DFT results

compound	space group	theory	result
HfBa2Se3S	Immm, orthorhombic	r2SCAN+rVV10	S 3p-band center vs. VBM (occupied states) -2.57 eV
Na2CdUSe4	P2/m	r2SCAN+rVV10	Se 4p-band center vs. VBM (occupied states) -2.64 eV
PbV2Cl6	P-31m	r2SCAN+U+rVV10	Cl 3p-band center vs. VBM (occupied states) -3.76 eV
ordered PbTe0.5S0.5	R-3m, rhombohedral	r2SCAN+rVV10	Te 5p-band center vs. VBM (occupied states) -2.07 eV; per-atom electron population of the occupied S(3p) states 4.7; S 3p-band center vs. VBM (occupied states) -2.61 eV
In2Cd3Se3S3	R3, rhombohedral	r2SCAN+rVV10	Se 4p-band center vs. VBM (occupied states) -1.89 eV; per-atom electron population of the occupied S(3p) states 4.8; S 3p-band center vs. VBM (occupied states) -2.30 eV
HfZn6Ba6S14	I4/mcm, tetragonal	DFT-r2SCAN	S 3p-band center vs. VBM (occupied states) -1.93 eV
MgRbSbSe3	P2_1/m, monoclinic	r2SCAN+rVV10	Se 4p-band center vs. VBM (occupied states) -1.92 eV
BaAs2S4	P1	r2SCAN+rVV10	S 3p-band center vs. VBM (occupied states) -2.29 eV
SiTeI	C2/m	r2SCAN+rVV10	I 5p-band center vs. VBM (occupied states) -2.28 eV
Ag2SrSiSe2S2	C2, monoclinic	DFT-r2SCAN	S 3p-band center vs. VBM (occupied states) -4.13 eV
Ge3TeSe2	P2_1/m, monoclinic	r2SCAN+rVV10	Te 5p-band center vs. VBM (occupied states) -3.14 eV; per-atom electron population of the occupied Se(4p) states 4.3; Se 4p-band center vs. VBM (occupied states) -3.45 eV
NbBaCsSe4	P2_1/m, monoclinic	r2SCAN+rVV10	Se 4p-band center vs. VBM (occupied states) -1.65 eV
LaRb2CsBr6	P2_1/c, monoclinic	r2SCAN+rVV10	La 4f-band center vs. VBM (occupied states) -0.46 eV; per-atom electron population of the occupied Br(4p) states 5.6; Br 4p-band center vs. VBM (occupied states) -0.76 eV
Tm11Cs3Te18	C2/m, monoclinic	r2SCAN+rVV10	Te 5p-band center vs. VBM (occupied states) -2.00 eV
Gd10C4Cl17	P-1, triclinic	r2SCAN+rVV10	Cl 3p-band center vs. VBM (occupied states) -4.84 eV
V3CrGaSe8	R3m, rhombohedral	DFT-r2SCAN	V 3d-band center vs. VBM (occupied states) -1.91 eV; per-atom electron population of the occupied Se(4p) states 4.5; Se 4p-band center vs. VBM (occupied states) -3.02 eV
SnCu2I4	C2/m, monoclinic	r2SCAN+rVV10	I 5p-band center vs. VBM (occupied states) -2.99 eV
InTl2RbCl4	P2/m, monoclinic	r2SCAN+rVV10	In 5s-band center vs. VBM (occupied states) -2.48 eV; per-atom electron population of the occupied In(5p) states 0.8; per-atom electron population of the occupied Cl(3p) states 5.5; Cl 3p-band center vs. VBM (occupied states) -2.75 eV
ZrBa2SeS3	Immm, orthorhombic	r2SCAN+rVV10	S 3p-band center vs. VBM (occupied states) -1.63 eV
PuCdLi2Cl8	P2/m, monoclinic	r2SCAN+U	Cl 3p-band center vs. VBM (occupied states) -1.52 eV
CaYAuTe3	Cmcm	r2SCAN+rVV10	Te 5p-band center vs. VBM (occupied states) -2.85 eV
Cs2KPaS4	P2/m	r2SCAN+rVV10	Pa 5f-band center vs. VBM (occupied states) -0.96 eV; per-atom electron population of the occupied S(3p) states 4.8; S 3p-band center vs. VBM (occupied states) -1.37 eV
MoCs2SCl5	I4mm, tetragonal	r2SCAN+U+rVV10	Cl 3p-band center vs. VBM (occupied states) -1.63 eV
ZnCeKTe3	Cmcm, orthorhombic	r2SCAN+rVV10	Zn 3d-band center vs. VBM (occupied states) -7.46 eV; per-atom electron population of the occupied Te(5s) states 1.8; Te 5s-band center vs. VBM (occupied states) -10.94 eV; per-atom electron population of the occupied Te(5p) states 4.8; Te 5p-band center vs. VBM (occupied states) -2.33 eV
PaLi2Te3	C2/m, monoclinic	r2SCAN+rVV10	Te 5p-band center vs. VBM (occupied states) -2.48 eV
Cs2SbI5	I4mm, tetragonal	r2SCAN+rVV10	I 5p-band center vs. VBM (occupied states) -1.39 eV
CdCu2GeTe2S2	C2, monoclinic	DFT-r2SCAN	S 3p-band center vs. VBM (occupied states) -4.21 eV
K2LiLuBi2	Ibam	r2SCAN+rVV10	Bi 6s-band center vs. VBM (occupied states) -9.90 eV; per-atom electron population of the occupied Bi(6p) states 4.3; Bi 6p-band center vs. VBM (occupied states) -1.28 eV
CrRbP2Se2S5	C2, monoclinic	r2SCAN+rVV10	Se 4p-band center vs. VBM (occupied states) -2.19 eV; per-atom electron population of the occupied S(3p) states 4.6; S 3p-band center vs. VBM (occupied states) -2.76 eV
LaK2RbCl6	R3, rhombohedral	r2SCAN+rVV10	La 4f-band center vs. VBM (occupied states) -0.36 eV; per-atom electron population of the occupied Cl(3p) states 5.6; Cl 3p-band center vs. VBM (occupied states) -0.59 eV
AgLi2SbSe4	I-4, tetragonal	r2SCAN+rVV10	Se 4p-band center vs. VBM (occupied states) -2.10 eV
LiAcBiH	P3m1	DFT-r2SCAN	Bi 6p-band center vs. VBM (occupied states) -1.17 eV; per-atom electron population of the occupied H(1s) states 1.2; H 1s-band center vs. VBM (occupied states) -3.19 eV